Computed values

Compound & Symmetry & System & Theory & Remark & Result \\
\hline
fluorine-containing 52.2° asymmetric Σ75 boundary with GB planes (3 -4 0) and (2 -11 10) in bcc molybdenum & - & lowest configuration found in the search, areal density 1.34 solute atoms/nm² & r²SCAN + Landauer transport & this method missed its lab check on pure metals' clean boundaries & RA_doped − RA_clean 0.085 fΩ m²; specific resistance 1.03 fΩ m²; ⟨R⟩ for electrons impinging from the (3 -4 0) grain 55.1 %; ⟨R⟩ for electrons impinging from the (2 -11 10) grain 54.4 %; area-normalised Landauer conductance, G/A 0.5324 ×10¹⁵ S/m² \\
gas-phase reaction Hf(MeCp)Et3 → Hf(MeCp)HEt2 + C2H4 & - & - & ωB97M(2)//PBE0-D3(BJ) & not checked against measurements & ΔrH(298 K) 116.8 kJ/mol \\
the aqueous conversion of [BiCl2(H2O)6]⁺ (dodecahedral, singlet) to [BiCl2(H2O)4]⁺ (pentagonal pyramidal, singlet) & - & balanced by liquid water & r²SCAN-D4/SMD//B3LYP-D4 with no outer waters & not checked against measurements & Gibbs energy change under standard-state conditions at 25 °C 0.7 kJ/mol \\
*BHCl$_2$ → *BHCl + *Cl over W(110) & - & - & harmonic transition-state theory on rev-vdW-DF2 & this method missed its lab check on barriers & log₁₀ of the forward rate constant k$_f$ (s⁻¹) at 200 °C 12.3; log₁₀ of the forward rate constant k$_f$ (s⁻¹) at 300 °C 12.5; log₁₀ of the forward rate constant k$_f$ (s⁻¹) at 400 °C 12.6; lg(k$_{rev}$/s⁻¹) at 300 °C, site-normalised, unit coverages 3.8; log10 of the reaction probability per gas-surface collision at 300 °C 0.0 \\
wurtzite Ga0.75Sc0.25N with Y on 12.5% of the cation sites & - & stress-free, one quasi-random Ga30Sc12Y6N48 cell, uniform polarization reversal through the layered hexagonal structure & LDA & not checked against measurements & energy barrier for polarization reversal 168.3 meV per formula unit; total energy change on polarization reversal with the dopant configuration frozen 3.8 meV per formula unit \\
amorphous oxide with a metal composition of In:Ga:Zn = 4:2:3 & - & O atom (bonded to 2 In and 1 Ga; 3.00 Å from the defect) at interstitial H (charge +1; as a hydroxyl; nearest metals Zn at 2.5 Å, In at 2.6 Å, In at 2.9 Å, In at 3.1 Å and Ga at 3.2 Å) & HSE06 on r²SCAN geometries & such values missed their lab check; a learned potential made the glass & ¹⁷O quadrupolar coupling constant C_Q 4.21 MHz \\
Sn_5/hydroxylated α-Al$_2$O$_3$(0001) with 15.3 μ-OH per nm² & - & lowest-lying isomer found, unreacted with the support & rev-vdW-DF2 & the same calculation in r2SCAN+rVV10 missed its lab check & island binding energy per atom with respect to well-separated adatoms (> 0 if bound) 1.42 eV; E_3 + E_2 − E$_N$ (adsorbed clusters, N the total number of atoms) 2.58 eV \\
a-Si$_3$N$_4$ with 4.3 NH$_2$/nm² and 4.3 NH/nm² & - & Si2Cl6 adsorbed, supercell area of 1.16 nm² & optB88-vdW//r²SCAN+rVV10 & not checked against measurements; includes a surface proton's move; one patch of a glass that a learned potential made; the slab has a lower form & molecular adsorption energy, E(surface + molecule) − E(surface) − E(molecule) -1.36 eV \\
monoclinic HfO$_2$ & - & interstitial Ti atom, charge -1, spin 1/2, about C1 symmetry, nucleus: Hf with 7 O at 2.10 to 2.28 Å and 1 Ti at 2.58 Å, 2.58 Å from the atom with the most spin & HSE06 & - & local spin population from Voronoi analysis 0.230 electrons; atomic s spin population ρ$_s$ (PAW sphere) 0.003 electrons; PAW-sphere p spin population of the atom 0.006 electrons; N$_d$↑ − N$_d$↓ in the atom's PAW sphere 0.187 electrons \\
La/Ta-codoped Hf$_{0.5}$Zr$_{0.5}$O$_2$ in the antipolar Pbca phase, 6.25 cation% La and 6.25 cation% Ta & - & zero stress, one Hf$_{14}$Zr$_{14}$La$_2$Ta$_2$O$_{64}$ special quasirandom structure (SQS) & PBEsol & not checked against measurements & theoretical energy gap (counting any defect levels) 3.55 eV \\
the reaction CH3CH(CH3)O* → CH3C(CH3)O* + H* on Cu(111) & - & - & harmonic transition-state theory on r²SCAN+rVV10//rev-vdW-DF2 & the same calculation in rev-vdW-DF2 missed its lab check on barriers & log₁₀ of the forward rate constant k$_f$ (s⁻¹) at 200 °C 2.7; log₁₀ of the forward rate constant k$_f$ (s⁻¹) at 300 °C 4.6; log₁₀ of the forward rate constant k$_f$ (s⁻¹) at 400 °C 6.0; lg(k$_{rev}$/s⁻¹) at 300 °C, site-normalised, unit coverages 7.4 \\
La7Ir3 & P63mc & r2SCAN structure & r²SCAN with spin–orbit coupling + Boltzmann transport with a constant mean free path & not checked against measurements & transverse orbital magnetoresistance Δρ/ρ at Bλ = 100 T nm (averaged over three axes) 7.2 %; transverse orbital magnetoresistance Δρ/ρ at Bλ = 1000 T nm (averaged over three axes) 140 %; orbital LMR at B × MFP = 100 T nm (mean of three axes) 2.9 %; orbital LMR at B × MFP = 1000 T nm (mean of three axes) 36 % \\
bare C54-TiSi2(001) & - & full inhibitor layer of trimethoxy(propyl)silane (bound by Si(nPr)(OMe)3 → SiC5H13O2* + CH3O*), 1.57 nm² cell, 1.3 molecules per nm² & r²SCAN+rVV10 & sensitive to the site; the slab has a lower form & mean length of the Si-Si bonds to the surface 2.30 Å; average oxygen–titanium distance for the bonds that attach the adsorbate to the surface 2.22 Å; mean q$_B$ of the largest adsorbed fragment of each molecule -0.63 e; change in cell dipole moment relative to the uninhibited surface, positive with the positive end outward 0.95 e Å \\
a-Si$_2$N$_2$O & - & one H2 molecule, energetically preferred site in one glass model, centered 3.18 Å from the nearest atom of the unperturbed network, closest approach H–O at 2.82 Å, guest at rest & r²SCAN+rVV10 & a learned potential made the glass & net charge of the molecule from Bader analysis 0.00 e; bond length of the molecule 0.748 Å; maximum displacement magnitude among the glass matrix atoms 0.00 Å; host strain energy 0.00 eV \\
a Si dangling bond (backed by two Ge and one O) with added SH near the interface of HfO2/SiO2 on Si0.75Ge0.25(001) strained to Si & - & 0.4 Å into the Si0.75Ge0.25 from interface 4, the lower (001) face of Si0.75Ge0.25 against SiO2 & HISS & one site in one model; the site was built around H, so may be tight; a lower structure may be missing; not checked against measurements & passivation reaction energy (negative if exothermic) exchanging atoms with orthorhombic S8 and H2 molecules (Fermi level at mid-gap of Si0.75Ge0.25) -2.28 eV; passivation reaction energy (negative if exothermic) from H2S, releasing 1/2 H2 (Fermi level at mid-gap of Si0.75Ge0.25) -1.78 eV \\
SiO adsorbed on Rh(111) & - & - & detailed balance with unit sticking on RPBE//rev-vdW-DF2 & the same calculation in rev-vdW-DF2 missed its lab check on binding energies & log10 k$_{des}$ (s⁻¹) at 200 °C -9.9; log10 k$_{des}$ (s⁻¹) at 300 °C -5.5; log10 k$_{des}$ (s⁻¹) at 400 °C -2.4 \\
monoclinic P21/c ZrO$_2$ with 3.12% cation-site Be doping and 1.56% of O sites vacant for charge compensation & - & zero stress, one Zr$_{31}$BeO$_{63}$ special quasirandom structure (SQS) & PBEsol & not checked against measurements & shortest lattice parameter of the pseudocubic cell 5.122 Å; median of the three pseudocubic lattice parameters 5.200 Å; pseudocubic long-axis length 5.305 Å \\
gas-phase ion-pair formation e⁻ + SiMe2Cl → SiMeCl⁺ + CH3⁻ + e⁻ & - & - & PBE0-D3(BJ)//ωB97X-D3(BJ) & not checked against measurements & 0 K thermochemical threshold energy 11.01 eV \\
polar orthorhombic (Pca21) ZrO2 with Sc on 6.25% of the cation sites and compensating vacancies on 1.56% of the O sites & - & (111) film at -1% biaxial strain, one quasi-random Zr30Sc2O63 cell & LDA & not checked against measurements & mean static dielectric constant at fixed strain 23.9; through-thickness static dielectric constant at fixed strain 24.0; tr(ε$_∞$)/3 5.44; static dielectric tensor component ε$_{11}$ at fixed strain, with 1 along the long axis a 20.4; constant-strain static dielectric constant, b-axis component 25.1; ε$_{cc}$(0) at fixed strain, c being the polar axis 26.0 \\
the reaction H2O2* → 2 OH* on Ni(111) & - & - & RPBE//rev-vdW-DF2 & not checked against measurements & reaction energy with each species adsorbed separately -3.12 eV \\
β-Ga2O3 & C2/m & Cl on O's site, threefold (two octahedral Ga neighbors) O site, charge +1, no free-carrier scattering, 1e20 defects/cm³ & HSE06 (partly with r²SCAN force constants) + T-matrix and Boltzmann transport & the same calculation in r2SCAN missed its lab check on dopants that give free carriers; the defect's scattering is probably a little low & mean defect scattering rate of 1.5 THz phonons 1.1 ns⁻¹; mean defect scattering rate of 2 THz phonons 5.8 ns⁻¹; mean defect scattering rate of 3 THz phonons 40 ns⁻¹; mean defect scattering rate of 4 THz phonons 62 ns⁻¹; mean defect scattering rate of 6 THz phonons 68 ns⁻¹ \\
amorphous oxide with a metal composition of In:Ga:Zn = 1:1:2 & - & Zn atom (bonded to 4 O; 3.85 Å from the defect) at an O vacancy (charge 0; the missing O was bonded to 1 In, 1 Ga and 1 Zn; nearest metals Ga at 1.4 Å, In at 1.8 Å, Zn at 2.4 Å, Zn at 3.2 Å and Zn at 3.3 Å) & LAK on r²SCAN geometries & such values missed their lab check; a learned potential made the glass & ⁶⁷Zn quadrupole coupling C_Q (eQV_zz/h) -13.5 MHz \\
thermal ALD of IrSi on Si-terminated IrSi(011) (b < a < c setting) using Ir(acac)3 followed by SiH$_2$Cl$_2$ & - & doses: 10 Pa for 2 s then 100 Pa for 10 s, with 5 s purges, acac: acetylacetonate & a mean-field microkinetic model on optB88-vdW//rev-vdW-DF2 (worse than guessing on published processes) & this model missed its lab check; growth from the precursor alone may be false; the model has no sink for the precursor's carbon, so any that stays limits growth; some by-products' volatility is assumed; no growth of IrSi, with solid SiO2 favoured; that may be false, as this functional puts deposition too far uphill & net areal density of Ir atoms added per cycle at 100 °C 0.00 atoms/nm²; net areal density of Si atoms added per cycle at 100 °C 0.00 atoms/nm² \\
amorphous oxide with a metal composition of In:Ga:Zn = 1:3:6 & - & Ga atom (neighbours O at 1.78, 1.80 and 1.86 Å; nearest metal Zn at 2.88 Å; 1.83 Å from the defect) at an O vacancy (charge +1; the missing O was bonded to 1 Ga and 3 Zn; nearest metals Ga at 1.8 Å, Zn at 1.9 Å, Zn at 2.1 Å, Zn at 2.6 Å and Ga at 3.1 Å) & r2SCAN & not checked against measurements; a learned potential made the glass; this method's Ga and In couplings were 30 to 70% too small in two measured radicals; the isotropic part lacks core polarization; this form is never the stable one in HSE06 & A$_{iso}$(⁶⁹Ga) 578 MHz; ⁶⁹Ga principal HFCC (smallest in magnitude) 534 MHz; ⁶⁹Ga hyperfine tensor eigenvalue of second-largest magnitude 543 MHz; ⁶⁹Ga hyperfine principal value (largest in magnitude) 658 MHz \\
clean TiN(100) surface & - & N atom (bonded to 2 C and Si, and to Ti of the surface) of intact adsorbed trimethyl(pyrrolidino)silane, areal coverage of 0.86 per square nanometer & r²SCAN ΔSCF on r²SCAN+rVV10 geometries & its lab check passed, but had no case like this; the hole is probably overscreened in this small cell & binding energy E$_b$ of the nitrogen 1s level with respect to the Fermi energy after calibration to one experimental line 400.32 eV; N 1s binding energy shift relative to the substrate peak 3.10 eV; screening component of the substrate-referenced nitrogen 1s binding-energy shift 1.69 eV \\
gas-phase reaction [La(OH)3]2 → 2 La(OH)3 & - & - & a collision-limit estimate on r²SCAN-D4//PBE0-D3(BJ) & not checked against measurements & log10 of an upper bound on the high-pressure rate constant in s⁻¹ at 200 °C -4.0; log10 of an upper bound on the high-pressure rate constant in s⁻¹ at 300 °C 0.0; log10 of an upper bound on the high-pressure rate constant in s⁻¹ at 400 °C 2.8 \\
the gas-phase reaction ZnCl(O2CH) → ZnHCl + CO2 & - & - & ωB97M(2)//PBE0-D3(BJ) & not checked against measurements & ΔH‡ (298 K), one step 151.7 kJ/mol \\
gaseous propane (C3H8) & - & C atom (bonded to 3 H and C; one of 2 alike), isolated gas-phase molecule & PBEsol ΔSCF on r²SCAN+rVV10 geometries & - & vacuum-referenced C 1s core-level binding energy calibrated against one experimental peak 290.56 eV; XPS chemical shift of C 1s vs. C bonded to 4 H in CH$_4$(g) -0.28 eV \\
otherwise H-saturated 4H-SiC(000-1) & - & reaction SiCl4(g) → SiCl3* + Cl* (dissociative adsorption) at two neighbouring top atoms (bare C and bare C), surface supercell of 0.98 nm² & transition-state theory on rev-vdW-DF2//r²SCAN+rVV10 & r2SCAN+rVV10 missed its lab check on barriers; a spin crossing wasn't calculated & base-10 logarithm of the per-site rate (s⁻¹, per free site) of barrier crossing from the gas at 1 Torr and 1100 °C 0.7; base-10 logarithm of the per-site rate (s⁻¹, per free site) of barrier crossing from the gas at 1 Torr and 1350 °C 1.0; base-10 logarithm of the per-site rate (s⁻¹, per free site) of barrier crossing from the gas at 1 Torr and 1600 °C 1.3; lg(k/s⁻¹), adsorbed state → TS, at 1100 °C 9.7 \\
gas-phase reaction Pt(MeCp)Me3 + H2O → PtMe3(OH) + MeCpH & - & - & r²SCAN-D4//PBE0-D3(BJ) & not checked against measurements; the saddle lies below the separated products; the barrier from the reactants' complex may be much higher & enthalpy of activation at 298 K (one step, relative to separated reactants) 63.4 kJ/mol \\
NH$_3$ adsorbate on Si-terminated RhSi(011) with the MnP structure (lattice axes b < a < c) & - & - & detailed balance with unit sticking on rev-vdW-DF2 & this method missed its lab check on binding energies & log10 k$_{des}$ (s⁻¹) at 200 °C 4.2; log10 k$_{des}$ (s⁻¹) at 300 °C 6.1; log10 k$_{des}$ (s⁻¹) at 400 °C 7.4 \\
ZnInGaO$_4$ & R3m & B-for-Ga substitution, ordered model, charge q = 0, n$_{def}$ = 1×10²⁰ cm⁻³ & r²SCAN + T-matrix and Boltzmann transport & this method missed its lab check; the real, disordered material conducts heat much less well & κ$_L$ (⊥ c, 300 K) 22.0 W/(m·K); lattice contribution to the thermal conductivity in the c direction at 300 K 17.8 W/(m·K) \\